Calculated properties

LDA run on TcMgB₄ (No. 65) finished: attenuation length at a wavelength of 30.4 nm from time-dependent DFT = 28.9 nm, attenuation length at a wavelength of 58.4 nm from time-dependent DFT = 10.3 nm, reflectivity at 30.4 nm (TDDFT) = 0.44 %, reflectivity at 58.4 nm (TDDFT) = 25.3 %
HSE06 run on Be₄Na₁₀Si₄O₁₇ (No. 215) finished: computed direct gap E_g^dir = 6.32 eV
LDA run on MgCa (No. 221) finished: heat of formation = -0.10 eV atom⁻¹
PBEsol run on Tl₂AcSr (No. 225) finished: Allen–Dynes logarithmic average frequency = 5.8 meV, defect-free London length λ_L = 52 nm, ξ_clean = 208 nm, spread of SC gap Δ(k) over the FS = 8 %, λ⟨ω²⟩ = 38 meV²
HSE06 run on SnI₂Cl₄ (No. 29) finished: computed direct gap E_g^dir = 2.14 eV
r2SCAN run on Pb₂FeZr₆ (No. 189) finished: heat of formation = -0.24 eV atom⁻¹
G₀W₀@r²SCAN run on NaBaPtH5 (Imm2) finished: lowest direct r2SCAN+G0W0 bandgap = 2.47 eV, minimum direct gap minus fundamental gap from G0W0 on top of r2SCAN = 0.02 eV
r²SCAN+rVV10 run on Y₂La₄B₂N₇ (No. 12) finished: magnetic moment = 0.00 μ_B/atom
r²SCAN+D4 run on YSeCl (Pmmn) finished: ρ = 3.89 g/cm3, formation energy ΔE_cp relative to the most competing phases = -1 meV/atom
r2SCAN run on Ba₂Tl₂O₃ (No. 166) finished: heat of formation = -1.72 eV atom⁻¹
Boltzmann equation in PET-MAD, on a structure that the potential relaxed and DFT didn't run on Rh₂SrO₄ (No. 10), temperature: 300, grain: 20 finished: mean lattice thermal conductivity κ_L at 300 K (BTE, machine learning potential) = 16.52 W m-1 K-1, largest eigenvalue of the κ_l tensor at 300 K (MLIP + BTE) = 25.34 W m-1 K-1, LTC in the most thermally resistive direction at 300 K from the phonon Boltzmann equation with MLIP force constants = 6.43 W m-1 K-1, max-to-min anisotropy ratio of the phonon thermal conductivity at 300 K from BTE calculations with a machine-learned force field = 3.94, Tr(κ_L)/3 of the isotope-pure crystal at 300 K from the phonon Boltzmann equation with an ML interatomic potential = 16.59 W m-1 K-1, avg. phonon linewidth/frequency (300 K, BTE, ML potential) = 1.0 %
r2SCAN run on Tc₂MoZr (No. 123) finished: ρ = 9.77 g/cm3, formation energy ΔE_cp relative to the most competing phases = 18 meV/atom, DOS at the Fermi level = 0.34 per eV per atom